Simulation summary

BN (space group Fmm2, #42) | optB88-vdW | energy relative to the P63/mmc structure: -0.53 meV/atom
NbN (niobium nitride) (space group Fm-3m, #225) | DFT (LDA) (remark: doubtful: it includes the strain energy of another functional's geometry) | energy relative to the P63/mmc structure: 155.0 meV/atom
rock-salt HfN (space group Fm-3m, #225) | DFT (LDA) (remark: doubtful: it includes the strain energy of another functional's geometry) | energy relative to the P63/mmc structure: -30.25 meV/atom
MgO (space group Fm-3m) | DFT (LDA) | energy relative to the P63/mmc structure: -81.57 meV/atom
wurtzite GeC (space group P6_3mc, #186), from an initial WZ structure | PET-MAD-S 1.6 (machine-learned potential) (remark: doubtful: it includes the strain energy of another functional's geometry) | energy relative to the P63/mmc structure: -427.3 meV/atom
6H-SiC (space group P6_3mc, #186) | PET-MAD-S 1.6 (machine-learned potential) (remark: doubtful: it includes the strain energy of another functional's geometry) | energy relative to the P63/mmc structure: -544.4 meV/atom
intermetallic CuSn3 (space group Pm-3m, #221) | DFT-r2SCAN (remark: doubtful: it includes the strain energy of another functional's geometry) | energy relative to the P63/mmc structure: 98.07 meV/atom
PtSb (space group Fm-3m) | WC (remark: doubtful: it includes the strain energy of another functional's geometry) | energy relative to the P63/mmc structure: 136.9 meV/atom
hcp Mg (space group P63/mmc), started as hcp | DFT (LDA) (remark: doubtful: it includes the strain energy of another functional's geometry) | energy relative to the P63/mmc structure: -6.52 meV/atom
CuBr-IV (space group P4/nmm, #129) | DFT-r2SCAN (remark: doubtful: it includes the strain energy of another functional's geometry) | energy relative to the P63/mmc structure: -41.82 meV/atom
InS (indium sulfide) (space group P6_3/mmc, #194), atoms initially in the NiAs-type arrangement | PET-OMat-S (machine-learned potential) (remark: doubtful: it includes the strain energy of another functional's geometry) | energy relative to the P63/mmc structure: 193.2 meV/atom
C (space group R-3m, #166), R-3m configuration 1 prior to optimization | DFT-PBE (remark: doubtful: it includes the strain energy of another functional's geometry) | energy relative to the P63/mmc structure: -0.49 meV/atom
FeS (iron sulfide) (space group P-62c, #190) | SevenNet-l3i5 (machine-learned potential) (remark: doubtful: it includes the strain energy of another functional's geometry) | energy relative to the P63/mmc structure: -0.44 meV/atom
L11 PtAg (space group R-3m) | DFT-PBE (remark: doubtful: it includes the strain energy of another functional's geometry) | energy relative to the P63/mmc structure: -8.52 meV/atom
CuSe (space group Fm-3m) | PBEsol+D3(BJ) (remark: doubtful: it includes the strain energy of another functional's geometry) | energy relative to the P63/mmc structure: -130.2 meV/atom
BC8 Sn | SevenNet-l3i5 (machine-learned potential) | energy relative to the P63/mmc structure: 29.98 meV/atom
cubic SrTiO3 (space group Pm-3m) | SCAN (remark: doubtful: it includes the strain energy of another functional's geometry) | energy relative to the P63/mmc structure: -47.34 meV/atom
BaH2 (space group P42/mnm) | DFT-PBEsol | energy relative to the P63/mmc structure: 194.4 meV/atom
Hf2N2S (space group Immm) | DFT (LDA) (remark: doubtful: it includes the strain energy of another functional's geometry) | energy relative to the P63/mmc structure: 89.86 meV/atom
intermetallic Ba3Ca (space group Fm-3m, #225) | PET-OMAD-S (machine-learned potential) | energy relative to the P63/mmc structure: -2.50 meV/atom
ε-GaTe | DFT-r2SCAN (remark: doubtful: it includes the strain energy of another functional's geometry) | energy relative to the P63/mmc structure: 0.55 meV/atom